{"formula": "tetragonal Sc₃BC₃", "sg": "P4/mmm", "xc": "r²SCAN", "electronic density of states near the Fermi level (within about 0.2 eV) [states/eV per atom]": 0.262}
{"formula": "tetragonal InAu₅Al", "sg": "P4/mmm", "xc": "OFR2", "electronic density of states near the Fermi level (within about 0.2 eV) [states/eV per atom]": 0.287}
{"formula": "V3S5Se", "sg": "Cm", "xc": "HSE06", "computed E_gap [eV]": 0.00}
{"formula": "trigonal Li₂TiN₂", "sg": "P3̄m1", "xc": "r2SCAN+D3(BJ)-ATM", "lowest zone-center optical phonon frequency (negative if imaginary) [cm⁻¹]": 124.4, "average electronic part of the relative permittivity": 8.819, "isotropically averaged refractive index n(λ → ∞)": 2.970}
{"formula": "trigonal Ba₂PI", "sg": "P3̄m1", "xc": "PET-OMat-S (machine-learned potential)", "E_f [eV per atom]": -1.47}
{"formula": "hexagonal GaSe", "sg": "P6₃/mmc", "case": "at the lattice parameters of GaS", "xc": "HSE06+D3(BJ)", "lowest zone-center optical phonon frequency (negative if imaginary) [cm⁻¹]": 35.34}
{"formula": "monoclinic PtSnSeS₂", "sg": "C2/m", "case": "-2.25% biaxial strain parallel to (010), zero out-of-plane strain", "xc": "r2SCAN+rVV10", "energy difference ΔE with respect to the unstrained lattice [meV/atom]": 4.282, "average in-plane normal stress (+ tensile, − compressive) [GPa]": -1.357}
{"formula": "ZnCdAl4O8", "sg": "C2/m", "xc": "EV93", "remark": "doubtful", "directional harmonic mean hole mass ⟨1/m_h*⟩⁻¹ [m_0]": 1.834}
{"formula": "MgHfO3", "sg": "R-3", "xc": "r²SCAN", "atomic volume [Å3/atom]": 11.5}
{"formula": "orthorhombic Li₂GeO₃", "sg": "P2₁2₁2₁", "xc": "SevenNet-0 (machine-learned potential)", "elastic Debye temperature θ_D [K]": 430.3}
{"formula": "gamma-CuTi-type TiAg", "case": "under uniaxial strain of +2.4% in the [110] direction, other dimensions fixed", "xc": "HISS", "remark": "without LO-TO splitting", "maximum zone-center phonon frequency (no LO-TO splitting) [cm⁻¹]": 319}
{"formula": "tetragonal MoNi₂Ru", "sg": "P4/mmm", "xc": "r²SCAN", "ab-plane ρ × λ [10⁻¹⁶ Ω m²]": 4.712, "ρλ product along [001] [10⁻¹⁶ Ω m²]": 6.138}